Computed values

Calculations on the gas-phase oxidative addition of CH3OH to Ru(tmm)(CO)2 to give RuH(CH3O)(tmm)(CO)2 (tmm: trimethylenemethane) with ωB97X-D3(BJ) (remark: a species has a lower, rearranged form) yield a q(Ru) (Hirshfeld, product) of 0.42 e.
Calculations on Sc/Nb co-substituted Pca2₁ ZrO2 (Sc on 3.12% of cation sites, Nb on 3.12% of cation sites) (zero stress, one Zr30ScNbO64 SQS supercell, coherent switching path through the t-phase) with r2SCAN+rVV10 (remark: not checked against measurements) yield a polarization switching barrier of 40.7 meV per formula unit, an energy of the switched state referenced to the as-built state, dopants staying on the same sites of -0.3 meV per formula unit and a P_s along c (ΔP/2) of 53.7 μC/cm².